Experiment gives LiNO3 (R-3c) a formation enthalpy of -483.1 kJ/mol (298 K). DFT (LDA) gives LiNO3 [R-3c] (remark: doubtful: it includes the strain energy of another functional's geometry) a formation energy of -1.32 eV per atom. RPBE predicts that B2 RuAl has a density of states within about 0.2 eV of the Fermi level of 0.826 states/eV per atom and a mean Fermi velocity of 5.367 10⁵ m/s.